DFT (PBE) gives V4Co7Ge6 (space group Im-3m) a formation energy of -0.21 eV per atom.